First-principles data

| crystal | symmetry | functional | result |
|---|---|---|---|
| intermetallic YAg2Zn2 | C2/m, monoclinic | r2SCAN | mean Bader effective charge QB of Y 1.67 e; mean Bader effective charge QB of Ag -0.66 e; mean Bader effective charge QB of Zn -0.18 e |
| RbNaSO4 | P2_1/m, monoclinic | r2SCAN | volume per atom 15 Å^3/atom |
| intermetallic InGa2Sn | Cmcm, orthorhombic | r2SCAN | average atomic basin volume of indium from Bader analysis 24.5 Å3; average atomic basin volume of gallium from Bader analysis 20.5 Å3; average atomic basin volume of tin from Bader analysis 26.5 Å3 |
| intermetallic PdCu4 | I4/m, tetragonal | r2SCAN | modulus of rigidity 50.0 GPa; E-modulus 136 GPa; Poisson's coefficient ν 0.36; D_calc 9.82 g/cm³; K 168 GPa; universal anisotropy 1.8 |